{"compound": "WMo4Te4Se6", "space_group": "Cm", "method": "DFT (PBEsol)", "static dielectric constant": 15.3}
{"compound": "BiSn2Se3Br", "space_group": "Cm", "method": "r2SCAN+rVV10", "static dielectric constant": 61.3}
{"compound": "LiBiS2", "space_group": "Fd-3m, #227", "method": "r2SCAN meta-GGA", "static dielectric constant": 132.0}
{"compound": "alpha-LiFeO2-type lithium indate", "method": "r2SCAN meta-GGA", "static dielectric constant": 21.7}